Computed values

| Compound | Symmetry | Case | Theory | Mean isomer shift against CaSnO3 or SnO2 [mm/s] |
|---|---|---|---|---|
| Sn<sub>4</sub>CuPt<sub>3</sub>Y<sub>2</sub> | P-4m2 | tin-119 Mössbauer spectra | r²SCAN | 1.51 |
| Sn<sub>4</sub>Ga<sub>3</sub>ZnBa<sub>2</sub> | P-4m2 | tin-119 Mössbauer spectra | r²SCAN | 2.14 |
| Sn<sub>4</sub>La | Imma | tin-119 Mössbauer spectra | r²SCAN | 2.47 |
| ScNbPd2Sn2 | Pmn21 | 119Sn Mössbauer spectrum | r²SCAN | 1.57 |